Computed values

Crystal & Symmetry & Functional & Calculated band gap [eV] & experimental value \\
\hline
Cs$_{2}$AgSbBr$_{6}$ & P$\bar{3}$m1 & r2SCAN+rVV10 & 2.58 & Cs2AgSbBr6 (double perovskite, Fm-3m): band gap 1.64 eV (indirect) \\